Simulation summary

LDA (VWN) run on TiMoAl2 (Amm2) finished: DOS within ~0.4 eV of E_F = 0.777 states/eV per atom
r2SCAN+D3(BJ) run on ZrPtS2Se2 (P-3m1), +4.5% shear deformation between [1-100] and [11-20] finished: DOS within ~0.4 eV of E_F = 0.110 states/eV per atom
DFT (LDA) run on HfZr2WF12 (R-3m), +1.5% uniaxial strain along [1-100], other dimensions held finished: DOS within ~0.4 eV of E_F = 0.526 states/eV per atom, E(ε) − E(0) = 2.477 meV per atom, uniaxial normal stress (compression negative) = 3.136 GPa
rSCAN run on Pt7PdGeSi7 (Pm) finished: DOS within ~0.4 eV of E_F = 0.257 states/eV per atom
DFT (PBEsol) run on MgCo6Ge6 (P6/mmm), -0.5% isotropic strain within the (10-10) plane finished: DOS within ~0.4 eV of E_F = 0.551 states/eV per atom, E(ε) − E(0) = 0.780 meV per atom, ⟨σ_∥⟩ (tension positive) = -2.045 GPa
WC run on MnFe2PtNi8 (P4mm) finished: DOS within ~0.4 eV of E_F = 0.848 states/eV per atom, near-E_F spin polarization = -40.28 %, largest local spin magnetic moment μ_spin = 3.270 μB
DFT (r2SCAN) run on SnSi2CGe2 (P3m1), pressure: 15 GPa finished: DOS within ~0.4 eV of E_F = 0.132 states/eV per atom
DFT (PBE) run on Mo6AgS8 Chevrel phase (remark: doubtful) finished: DOS within ~0.4 eV of E_F = 0.537 states/eV per atom